First-principles data

SrSn2Te3 (C2/m) | WC | theoretical energy band gap: 0.7 eV
scheelite-type PrAsO4, (001) face, 5.7 Å slab | PBEsol | theoretical energy band gap: 0.0 eV
K2MgSnS4 (I-42m) | GAM | theoretical energy band gap: 2.8 eV
VSnO4 (I41md), (110) face, 13.9 Å slab | HSE03 | theoretical energy band gap: 0.0 eV
BaAgInP2 (C2/m), (001) face, 9.1 Å slab | HSE06 | theoretical energy band gap: 1.0 eV
Sr2Fe2OSe2F2 (I4/mmm) | r2SCAN | theoretical energy band gap: 0.0 eV
TiIr2Ga (I4/mmm), (100) face, 4.1 Å slab | HSE06 | theoretical energy band gap: 0.0 eV
La8Sb2Te4SeS (C2/m) | HSE06 | theoretical energy band gap: 0.0 eV
HfZrVS6 (P312), two-dimensional crystal, 1-layer | LDA | theoretical energy band gap: 0.0 eV
ZrNb3N4 (P-6m2), (11-20) surface, 7.5 Å film | HSE06 | theoretical energy band gap: 0.0 eV
V6CrMo4In (Imm2) | HSE12s | theoretical energy band gap: 0.0 eV
TiAuAl, (11-20) thin film, approximately 9 Å thick, with In on the outermost Al sites | r2SCAN | theoretical energy band gap: 0.0 eV
body-centered cubic Ti | AM05 | theoretical energy band gap: 0.0 eV; vs expt.: band gap = 0 eV (β (bcc), metallic, no gap)
CaGa3Al (I4mm), (100) face, 13.0 Å slab | HSE06 | theoretical energy band gap: 0.0 eV
ZnVO3 (Pnma), (100) face, 10.2 Å slab | r2SCAN+D3(BJ) | theoretical energy band gap: 0.0 eV
RhPt4Al5 (P4/m), (110) face, 4.8 Å slab | r2SCAN | theoretical energy band gap: 0.0 eV
AgZnGaS3 (Cm), (010) face, 7.6 Å slab | HSE06 | theoretical energy band gap: 3.1 eV
Mg2CdSe3 (Cc) | MS0 | theoretical energy band gap: 2.6 eV
PbHgSn2Se4 (Cccm) | r2SCAN | theoretical energy band gap: 0.0 eV
pyrite LiO2, (001) face, 4.8 Å slab | HSE06 | theoretical energy band gap: 0.0 eV
Ga2BAs3 (I-4m2), (100) face, 7.5 Å slab | HSE06 | theoretical energy band gap: 0.8 eV
HfTa4Si3 (I4/mcm), (101) face, 4.5 Å slab | PBEsol | theoretical energy band gap: 0.0 eV
Rh2B, (001) film, about 8 Å thick | HSE06 | theoretical energy band gap: 0.0 eV
Li2PbGeS3Se (Cm) | PBEsol | theoretical energy band gap: 1.8 eV
Ca6Sn2O (P-3m1), (10-10) surface, 11.9 Å film | HSE06 | theoretical energy band gap: 0.6 eV
RuCuAl3 (I4mm) | HSE06 | theoretical energy band gap: 0.0 eV
La6In2Al (P-62m), (10-10) face, 14.6 Å slab | LDA | theoretical energy band gap: 0.0 eV
hexagonal InN | SCAN (remark: doubtful: the gap is so narrow that the bands may be crossed or inverted) | theoretical energy band gap: 0.0 eV; vs expt.: band gap = 0.7 eV (wurtzite, 298 K, approximate)
Ti2NbC, (100) thin film, slab thickness of about 10 Å, indexed in the ordered cell, Ti atoms nearest the surface replaced with Hf | HSE06 | theoretical energy band gap: 0.0 eV
MnNiZn3Cd3 (Amm2) | LDA | theoretical energy band gap: 0.0 eV
LaCrS3 (Pnma), (001) surface, 19.4 Å film | PBEsol | theoretical energy band gap: 0.0 eV
Ni3ZnAl2 (P4/mmm) | r2SCAN-L | theoretical energy band gap: 0.0 eV